{"compound": "GaAs", "system": "W dopant on a Ga site, charge +1, spin 1, about Td symmetry, nucleus: As with 4 Ga at 2.45 to 2.46 Å, 6.18 Å from the atom with the most spin, mean of 12 alike", "method": "hybrid DFT (HSE06)", "remark": "the isotropic part lacks core polarization; in a test radical the isotropic part was over 25% off the all-electron value", "principal ⁷⁵As hyperfine value (smallest in size) [MHz]": 2.33, "principal ⁷⁵As hyperfine value (middle in size) [MHz]": 2.44, "principal ⁷⁵As hyperfine value (largest in size) [MHz]": 3.06}